First-principles data

compound; symmetry; system; functional; remark; mean nearest-neighbour distance [Å]; height difference Δz between the highest and lowest atoms [Å]; average spacing between neighboring layers [Å]
TbLaTe6; Amm2, orthorhombic; isolated sheet, thickness of 2 layers; PBE+D3(BJ); not the ground state; 3.135; 22.05; 12.80
3R-niobium diselenide; -; isolated sheet, thickness of 3 layers; PBE+D3(BJ); -; 2.593; 15.85; 6.238